Calculated properties

crystal & space group & functional & atomic volume [Å³ per atom] \\
\hline
Cu4Co3RhO8 & R-3m & r²SCAN+U & 10.3 \\